Simulation summary

Si7P in R-3m, far pair / PW91 / pair interaction energy E_int (negative values indicate attraction) 0.044 eV
Li5CuNb2S8 in P-4m2, distant dopant pair / PBEsol / pair interaction energy E_int (negative values indicate attraction) 0.129 eV
Sn6Al2Si13Ge21 in Cm, near pair / PET-OMat-S (machine-learned potential) / pair interaction energy E_int (negative values indicate attraction) 0.215 eV
CoRu7Ge4Si4 in P1, near pair / PBE+rVV10L (remark: doubtful: it includes the strain energy of another functional's geometry) / pair interaction energy E_int (negative values indicate attraction) -0.098 eV
Ge9Si25P2 in Cm, distant dopant pair / GFN1-xTB (tight binding) / pair interaction energy E_int (negative values indicate attraction) -0.231 eV
B9GeAl2Sb12 in Cm, distant dopant pair / MACE-MPA-0 (machine-learned potential) / pair interaction energy E_int (negative values indicate attraction) -0.117 eV
Al7SnTe2Se2S4 in Cm, middle dopant pair / PBE+D3(BJ) (remark: doubtful) / pair interaction energy E_int (negative values indicate attraction) -0.231 eV
Si6ON7 in P1, distant dopant pair / PBE / pair interaction energy E_int (negative values indicate attraction) -2.019 eV
Si6CN7 in P3, distant dopant pair / PBEsol / pair interaction energy E_int (negative values indicate attraction) -0.712 eV
CdIn6As4Sb3 in P1, near pair / r²SCAN / pair interaction energy E_int (negative values indicate attraction) 0.124 eV
Li8BC7 in P-1, middle dopant pair / PBEsol / pair interaction energy E_int (negative values indicate attraction) -3.884 eV
YTh3P7Cl in Cm, distant dopant pair / r2SCAN+SOC (remark: doubtful: it includes the strain energy of another functional's geometry) / pair interaction energy E_int (negative values indicate attraction) 1.370 eV
Ge9Si11P in Cm, near pair / SevenNet-0 (machine-learned potential) / pair interaction energy E_int (negative values indicate attraction) 0.243 eV
Pb6Zr3Ti3O16Cl2 in Cm, middle dopant pair / PBE (remark: doubtful: it includes the strain energy of another functional's geometry) / pair interaction energy E_int (negative values indicate attraction) -0.878 eV
In7Sb7S7P2Te12 in P1, close pair / r2SCAN+D3(BJ) (remark: doubtful: the cells may differ in a second way, such as a distortion that only some of them made, so their differences needn't come from the stated change) / pair interaction energy E_int (negative values indicate attraction) 0.423 eV
Ge3Si8P in Cm, near pair / PBE (remark: doubtful) / pair interaction energy E_int (negative values indicate attraction) 0.080 eV
AlPb5S2Se2Te2 in Cm, distant dopant pair / LAK (remark: doubtful: it includes the strain energy of another functional's geometry) / pair interaction energy E_int (negative values indicate attraction) 0.239 eV
Se8Cl in P1, middle pair / PBE (remark: doubtful) / pair interaction energy E_int (negative values indicate attraction) -1.715 eV
Sr3Mg5AlSb6 in C2/m, near pair / MACE-MPA-0+D3(BJ) (machine-learned potential) / pair interaction energy E_int (negative values indicate attraction) 0.174 eV
In6Te7Se in C2/m, near pair / LDA (remark: doubtful: it includes the strain energy of another functional's geometry) / pair interaction energy E_int (negative values indicate attraction) -0.017 eV
Pd2Ga9Pb in P1, near pair / PBEsol / pair interaction energy E_int (negative values indicate attraction) -1.017 eV
Pb7SbS8 in Cm, distant dopant pair / SevenNet-0 (machine-learned potential) / pair interaction energy E_int (negative values indicate attraction) 0.054 eV
ZrSn3AsTe7 in Cm, near pair / r²SCAN (remark: doubtful: it includes the strain energy of another functional's geometry) / pair interaction energy E_int (negative values indicate attraction) -1.138 eV
Sc9Al9S2N16 in Cm, middle dopant pair / LDA (remark: doubtful: it includes the strain energy of another functional's geometry) / pair interaction energy E_int (negative values indicate attraction) -1.734 eV